Simulation summary

Within rev-vdW-DF2, Co(CO)3(NO) on the Co/Si-terminated (100) surface of CoSi (remark: a pose with a barely broken bond is lower; some starts fell apart, so it may be short-lived) is found to have a d(Co_ads–Si_surf), shortest of 2.31 Å, a shortest cobalt-cobalt bond from adsorbate to surface of 2.63 Å, a d(C_ads–Co_surf), shortest of 1.82 Å, a d(N_ads–Co_surf), shortest of 1.85 Å, a d(O_ads–Si_surf), shortest of 1.79 Å and a maximum Co-C bond length within the adsorbate of 2.11 Å.
Within rev-vdW-DF2, Co(NO) on the Co/Si-terminated (110) surface of CoSi2 is found to have a d(Co_ads–Si_surf), shortest of 2.35 Å, a shortest cobalt-cobalt bond from adsorbate to surface of 2.61 Å, a d(N_ads–Si_surf), shortest of 1.79 Å, a d(O_ads–Si_surf), shortest of 1.70 Å, a d(Co–N) in the adsorbate of 1.90 Å and a d(N–O) in the adsorbate of 1.48 Å.